First-principles data

O7Si2SrZr (P2_1/c, monoclinic); r2SCAN; root-mean-square displacement of strontium atoms along a at 298 K: 0.085 Å; rms displacement u_rms of Sr along [010] at T = 298 K: 0.093 Å; r.m.s. amplitude of thermal vibration of Sr along the c-axis at T = 298 K: 0.091 Å; root-mean-square displacement of zirconium atoms along a at 298 K: 0.063 Å; rms displacement u_rms of Zr along [010] at T = 298 K: 0.064 Å; r.m.s. amplitude of thermal vibration of Zr along the c-axis at T = 298 K: 0.063 Å
EuPtSi (P213); r2SCAN; mean atomic volume: 22.0 Å^3/atom